First-principles data

Compound  Case  Functional  Remark  Result
a 3-atom In cluster on TiN(111), with a full layer of O in the places of the next N  lowest form found, unreacted with the surface  PBEsol  the same calculation in r2SCAN+rVV10 missed its lab check; an idealized termination  binding energy per atom relative to isolated adatoms (positive = bound) -0.19 eV; energy cost of splitting off one atom as an isolated adatom -0.31 eV; binding energy per atom relative to free atoms (positive = bound) 2.55 eV
a 6-atom Sn cluster on bare Si(100), with buckled dimers (p(2×2))  lowest form found, unreacted with the surface  HSE06+D3(BJ)//r2SCAN+rVV10  the same calculation in r2SCAN+rVV10 missed its lab check; may include a change of the surface itself; a larger cell may hold a lower, longer shape; the program warned about an electronic state; the flat form isn't level  binding energy per atom relative to isolated adatoms (positive = bound) 0.34 eV